Simulation summary

When the Mg-Ir-Pt-Bi compound Mg<sub>3</sub>IrPt<sub>2</sub>Bi<sub>3</sub> in P3m1 is calculated with r2SCAN+rVV10, the magnetic moment per atom is 0.00 Bohr magnetons per atom.